Simulation summary

B2 TiZn (#221), (110) surface, 6.6 Å thick film | GGA-PBEsol | work function Φ: 4.42 eV
β-MgCl₂ (#164), 2D form, 2L | HSE06@PBE | E_vac − E_CBM: 1.90 eV